BEEF-vdW, on RPBE's structures run on Cu3Ti-type Cu3Sn, (001) slab finished: ΔE_ads of S* (DFT, BEEF-vdW) = -0.98 eV
BEEF-vdW, on RPBE's structures run on intermetallic Cu7Al (Fm-3m, #225), (111) slab finished: ΔE_ads of S* (DFT, BEEF-vdW) = -1.29 eV